DFT results

formula; space group; case; functional; remark; result
Mg3PtPd2Ga3; P-62m; -; DFT-r2SCAN; -; volume 16.8 Å³/atom
In2AlSb3; P1; Se substituting for Sb (next to 3 Al, 1 In and 2 Sb), 1 in 18; DFT-r2SCAN; doubtful: it includes the strain energy of another functional's geometry; substitution energy -0.65 eV
TaRhCu2Ni2; Imm2; -; DFT-HSE06; -; volume 12.3 Å³/atom
CrMoPt6; P-6m2; -; MACE-MPA-0 (machine-learned potential); -; "shear modulus (Hill average) 91.55 GPa; Young's modulus (Hill average) 243.6 GPa; highest zone-centre vibration of the computed cell 179.3 cm⁻¹; energy of mixing from MoPt3 and CrPt3 in the P63/mmc structure 13.58 meV/atom; Poisson's ratio (Hill average) 0.331; longitudinal speed of sound in a polycrystal 4.473 km/s"
InAl4P4As; R3m; neutral As-site vacancy, 40-atom host supercell; HISS; -; computed gap between filled and empty levels 0.000 eV
LaGaAl3; I4mm; -; PET-OMAD-S (machine-learned potential); -; bulk modulus 69 GPa
cadmium diarsenide; Pna21; neutral Cd-site vacancy, 24-atom cell, Cd-rich growth conditions; DFT-PBEsol; -; formation energy 2.12 eV
Te4O9; R-3; Nb-on-Te substitution (6-fold site), 1 out of 8; r²SCAN+rVV10; -; "lattice constant a 9.401 Å; lattice constant c 14.19 Å; mean distance from the doped site to its 6 nearest neighbours 1.977 Å; change in volume per atom -0.382 %"